With rev-vdW-DF2//r²SCAN+rVV10, we obtain for the reaction N(g) → N(surface) on initially bare Cu(110), after adsorbing 11.2 N per nm² (0.72 nm² cell) (remark: r2SCAN+rVV10 missed its lab check; a rebuilt layer, which a real surface needn't reach) a ΔE_r averaged over coverage from 0 to this value of -4.43 eV. With RPBE//r²SCAN+rVV10, we obtain for the reaction 1/2 Cl2(g) → Cl(surface) on β-Si3N4(10-10) after adsorption of 1.5 chlorine atoms per nm² on the clean surface (cell area 1.32 nm²) (remark: not checked against measurements; a rebuilt layer, which a real surface needn't reach) a ΔE_r averaged over coverage from 0 to this value of -2.99 eV. Calculations on the reaction H(surface) + 1/2 Cl2(g) → Cl(surface) + 1/2 H2(g) on Si(100) 2×1 with both atoms of every dimer bearing one H, and Cl in place of 6.8 H per nm² (cell area 1.18 nm²) with rev-vdW-DF2//r²SCAN+rVV10 (remark: r2SCAN+rVV10 missed its lab check on metals) yield a ΔE_r averaged over coverage from 0 to this value of -1.67 eV. With RPBE//r²SCAN+rVV10, we obtain for the reaction 1/2 F2(g) → F(surface) on F-covered NiAl(110) at a coverage of 1.1 F atoms/nm², starting from the clean surface (cell area 0.92 nm²) (remark: r2SCAN+rVV10 missed its lab check) a ΔE_r averaged over coverage from 0 to this value of -3.42 eV. With RPBE//r²SCAN+rVV10, we obtain for the reaction Cl(surface) + HF(g) → F(surface) + HCl(g) on Si0.5Ge0.5(100)-(2×1), with one Cl on each dimer atom, after replacing 1.6 Cl per nm² by F (1.23 nm² cell) (remark: r2SCAN+rVV10 missed its lab check on metals; one random arrangement of the alloy) a ΔE_r averaged over coverage from 0 to this value of -0.25 eV and an interval-averaged reaction energy (coverage from 0.8/nm² to the current coverage) of -0.24 eV. With r²SCAN+rVV10, we obtain for the reaction O(surface) + F2(g) → 2 F(surface) + 1/2 O2(g) on reconstruction of the F-bearing fluorinated (-111) facet of m-HfO2, with 4.6 O removed per nm² and 2 F put in place of each (cell area 1.31 nm²) (remark: not checked against measurements; a rebuilt layer, which a real surface needn't reach) a ΔE_r averaged over coverage from 0 to this value of -4.50 eV. With HSE06//r²SCAN+rVV10, we obtain for the reaction HF(g) → F(surface) + 1/2 H2(g) on MoS2 nanosheet one layer thick, carrying 11.5 F adatoms per square nanometre (cell area 1.40 nm²) (remark: not checked against measurements; a rebuilt layer, which a real surface needn't reach; its electronic state is in doubt) a ΔE_r averaged over coverage from 0 to this value of 1.22 eV. Calculations on the reaction H(surface) + HI(g) → I(surface) + H2(g) on H-terminated Ge(111) surface, one H atop each top Ge atom, after I substitution of 2.4 H nm⁻² (cell area 1.25 nm²) with r²SCAN+rVV10 (remark: this method missed its lab check on metals) yield a ΔE_r averaged over coverage from 0 to this value of -1.06 eV and an interval-averaged reaction energy (coverage from 0.8/nm² to the current coverage) of -1.06 eV. Calculations on the reaction OH(surface) + HBr(g) → Br(surface) + H2O(g) on GaN(0001) surface with 3/4 ML OH and 1/4 ML H2O atop Ga, after substitution of Br for 5.7 OH per nm² (cell area 1.05 nm²) with r²SCAN+rVV10 (remark: not checked against measurements; a rebuilt layer, which a real surface needn't reach; the polar slab has an unscreened field; the starting surface has a lower form) yield a ΔE_r averaged over coverage from 0 to this value of -0.53 eV and an interval-averaged reaction energy (coverage from 2.9/nm² to the current coverage) of -0.44 eV. Calculations on the reaction H2S(g) → S(surface) + H2(g) on initially bare Ir(111), after adsorbing 15.7 S per nm² (0.76 nm² cell) with RPBE//r²SCAN+rVV10 (remark: r2SCAN+rVV10 missed its lab check; a rebuilt layer, which a real surface needn't reach) yield a ΔE_r averaged over coverage from 0 to this value of -0.18 eV. With RPBE//r²SCAN+rVV10, we obtain for the reaction 1/2 O2(g) → O(surface) on O/Al(100) with 25.1 O atoms nm⁻² adsorbed on the originally clean surface (cell area 1.27 nm²) (remark: r2SCAN+rVV10 missed its lab check; a rebuilt layer, which a real surface needn't reach) a ΔE_r averaged over coverage from 0 to this value of -4.38 eV and an interval-averaged reaction energy (coverage from 18.9/nm² to the current coverage) of -4.49 eV. Calculations on the reaction NH2(surface) + 1/2 Cl2(g) → Cl(surface) + 1/2 N2(g) + H2(g) on rearranged form of α-cristobalite SiO2(101) with NH2, after replacing 0.6 NH2 per nm² by Cl (cell area 1.63 nm²) with RPBE//r²SCAN+rVV10 (remark: not checked against measurements; the surface is metastable, as it has a lower form) yield a ΔE_r averaged over coverage from 0 to this value of -0.41 eV. Calculations on the reaction H2O(g) → O(surface) + H2(g) on initially bare Rh(100), after adsorbing 3.5 O per nm² (1.15 nm² cell) with RPBE//r²SCAN+rVV10 (remark: r2SCAN+rVV10 missed its lab check) yield a ΔE_r averaged over coverage from 0 to this value of 0.66 eV. Calculations on the reaction HCl(g) → HCl(surface, split or whole) on rearranged hydroxylated h-La2O3(0001) (OH-terminated) + 6.7 adsorbed HCl/nm² (cell area 1.20 nm²) with HSE06//r²SCAN+rVV10 (remark: not checked against measurements; a rebuilt layer, which a real surface needn't reach) yield a ΔE_r averaged over coverage from 0 to this value of -1.84 eV and an interval-averaged reaction energy (coverage from 5.0/nm² to the current coverage) of -2.11 eV. Calculations on the reaction H(g) → H(surface) on H/Mo(110) with 1.2 H atoms nm⁻² adsorbed on the originally clean surface (cell area 0.84 nm²) with RPBE//r²SCAN+rVV10 (remark: r2SCAN+rVV10 missed its lab check) yield a ΔE_r averaged over coverage from 0 to this value of -2.87 eV. With RPBE//r²SCAN+rVV10, we obtain for the reaction H2O(g) → O(surface) + H2(g) on O/Ru(0001) with 4.0 O atoms nm⁻² adsorbed on the originally clean surface (cell area 0.76 nm²) (remark: r2SCAN+rVV10 missed its lab check) a ΔE_r averaged over coverage from 0 to this value of -0.25 eV. Calculations on the reaction O(surface) + F2(g) → 2 F(surface) + 1/2 O2(g) on reconstructed, initially clean β-Ga2O3(010) slab with 2 F substituted for each of 2.9 O atoms per nm² (cell area 1.37 nm²) with rev-vdW-DF2//r²SCAN+rVV10 (remark: not checked against measurements; a rebuilt layer, which a real surface needn't reach) yield a ΔE_r averaged over coverage from 0 to this value of -4.87 eV. Calculations on the reaction Cl(g) → Cl(surface) on Cl-covered GaAs(110) at a coverage of 11.8 Cl atoms/nm², starting from the clean surface (cell area 1.35 nm²) with rev-vdW-DF2//r²SCAN+rVV10 (remark: r2SCAN+rVV10 missed its lab check on metals; a rebuilt layer, which a real surface needn't reach) yield a ΔE_r averaged over coverage from 0 to this value of -2.92 eV. Calculations on the reaction O(g) → O(surface) on O-covered RuAl(110) at a coverage of 12.0 O atoms/nm², starting from the clean surface (cell area 1.00 nm²) with r²SCAN+rVV10 (remark: this method missed its lab check; a rebuilt layer, which a real surface needn't reach; r2SCAN+rVV10's magnetism here may be an artefact; this coverage is unstable against its neighbours, or a lower structure was missed) yield a ΔE_r averaged over coverage from 0 to this value of -6.52 eV. Calculations on the reaction HF(g) → HF(surface, split or whole) on initially bare amorphous Al2O3, after adsorbing 7.2 HF per nm² (1.11 nm² cell) with r²SCAN+rVV10 (remark: not checked against measurements; a rebuilt layer, which a real surface needn't reach; one patch of a glass that a learned potential made) yield a ΔE_r averaged over coverage from 0 to this value of -1.73 eV and an interval-averaged reaction energy (coverage from 5.4/nm² to the current coverage) of -1.26 eV. With HSE06//r²SCAN+rVV10, we obtain for the reaction O(surface) + 2 HF(g) → 2 F(surface) + H2O(g) on fluorinated wz-ZnO(0001) (initially 5.6 μ-F/nm²) with 3.7 O/nm² replaced at 2 F per O (cell area 1.08 nm²) (remark: not checked against measurements; the polar slab has an unscreened field) a ΔE_r averaged over coverage from 0 to this value of -1.54 eV and an interval-averaged reaction energy (coverage from 2.8/nm² to the current coverage) of -1.41 eV. Calculations on the reaction F(g) → F(surface) on F-covered TiN(100) at a coverage of 8.4 F atoms/nm², starting from the clean surface (cell area 0.71 nm²) with r²SCAN+rVV10 (remark: not checked against measurements) yield a ΔE_r averaged over coverage from 0 to this value of -5.25 eV. With HSE06//r²SCAN+rVV10, we obtain for the reaction O(surface) + Cl2(g) → 2 Cl(surface) + 1/2 O2(g) on pristine rutile TiO2(110) after substitution of 2 Cl for each of 1.7 O/nm² (cell area 1.15 nm²) (remark: not checked against measurements; a rebuilt layer, which a real surface needn't reach; sensitive to the slab's thickness) a ΔE_r averaged over coverage from 0 to this value of -0.29 eV. With RPBE//r²SCAN+rVV10, we obtain for the reaction HBr(g) → Br(surface) + 1/2 H2(g) on initially bare Au(100), after adsorbing 17.8 Br per nm² (1.34 nm² cell) (remark: r2SCAN+rVV10 missed its lab check; a rebuilt layer, which a real surface needn't reach) a ΔE_r averaged over coverage from 0 to this value of 0.27 eV. With RPBE//r²SCAN+rVV10, we obtain for the reaction HBr(g) → HBr(surface, split or whole) on initially clean AlN(10-10) with 9.7 adsorbed HBr molecules per nm² (cell area 0.93 nm²) (remark: not checked against measurements; a rebuilt layer, which a real surface needn't reach) a ΔE_r averaged over coverage from 0 to this value of -1.73 eV and an interval-averaged reaction energy (coverage from 6.5/nm² to the current coverage) of -0.63 eV.